Calculated properties

crystal & symmetry & functional & result \\
\hline
Na2ZnGeS4 & I-4 & r²SCAN & highest piezoelectric coupling k² for thickness-longitudinal vibration 5.9 %; piezoelectric coefficient e33 along the direction of its maximum 0.53 C m⁻²; highest e31,f of a substrate-clamped film 1.38 C m⁻²; (e31,f²/ε)_max 19.2 GPa; hydrostatic piezoelectric strain constant 0.0 pC/N; largest squared coupling factor of the thickness-shear mode 34.4 % \\
GdNi2B6 & Immm, No. 71 & a learned potential, quasi-harmonic to first order, on a structure that the potential relaxed and DFT didn't & MLIP-predicted c-axis CTE at room temperature 11.1 10⁻⁶/K \\
In2N & P3m1, No. 156 & r2SCAN+rVV10, from the optical spectrum & intraband plasma frequency 4.22 eV \\
GaO & Imm2 & r2SCAN+rVV10 with independent particles and HSE06's gap, at long wavelengths & independent-particle birefringence Δn in the long-wavelength limit 0.174; long-wavelength refractive index (IPA) 1.97 \\